Computed values

* molybdenum trioxide (MoO₃) (space group No. 7): DFT (r2SCAN) (remark: signs depend on the cell's orientation) second-harmonic generation coefficient d12 -10.0 pm/V, second-harmonic generation coefficient d33 -8.31 pm/V, second-harmonic generation coefficient d13 -7.47 pm/V, second-harmonic generation coefficient d11 -4.88 pm/V, second-harmonic generation coefficient d31 3.44 pm/V, second-harmonic generation coefficient d32 -1.91 pm/V
* CaP (space group P-62m): DFT (r2SCAN) (remark: signs depend on the cell's orientation) second-harmonic generation coefficient d11 -3.31 pm/V
* Cd₅(BO₃)₃Cl (space group No. 8): DFT (r2SCAN) (remark: signs depend on the cell's orientation) second-harmonic generation coefficient d12 2.53 pm/V, second-harmonic generation coefficient d11 -1.92 pm/V, second-harmonic generation coefficient d32 1.68 pm/V, second-harmonic generation coefficient d13 -1.53 pm/V, second-harmonic generation coefficient d31 -1.36 pm/V, second-harmonic generation coefficient d33 -0.67 pm/V